Formula, Space group, System, Functional, Remark, Relative energy E_rel (reference: Cm structure) [meV atom⁻¹]
ordered Mg0.5Zn0.5O, R-3m, -, SevenNet-l3i5 (machine-learned potential), -, 36.39
ZrCu, Cmcm, -, SCAN, doubtful: it includes the strain energy of another functional's geometry, 8.03
germanium carbide, P63/mmc, -, LAK, doubtful: it includes the strain energy of another functional's geometry, 594.5
ilmenite CdSnO3, R-3, -, PBE, -, -126.2
ZnAl, Pm-3m, -, LDA, doubtful: it includes the strain energy of another functional's geometry, 103.1
ordered ZnS0.5Se0.5, R3m, -, r2SCAN, doubtful: it includes the strain energy of another functional's geometry, 5.84
ordered Si0.5Sn0.5, Pm-3m, -, GFN1-xTB (tight binding), -, -8.55
6H-SiC, P63mc, started as P63mc, LAK, doubtful: it includes the strain energy of another functional's geometry, -715.2